Simulation summary

DFT-HSE06 predicts that Al3InN2PAs (space group P1, no. 1) has a cell volume per atom of 16.2 Å3/atom.
DFT-PBEsol gives indium gallium sulfide (InGaS2) (space group P2_1/m, no. 11) ((010) plane strained biaxially by +2.4%, remaining dimensions unchanged) a min. optical phonon freq. at Γ (imag. as negative) of 36.34 cm-1.
DFT-PBEsol predicts that TiSiC2 (space group R3m, no. 160) (-1% (0001) biaxial strain) has a ΔE vs. the undeformed cell of 3.018 meV/atom and a mean in-plane normal stress in the tension-positive convention of -4.250 GPa.
DFT-r2SCAN predicts that Li5PTe (space group P4/mmm, no. 123) has a calculated energy band gap of 1.50 eV.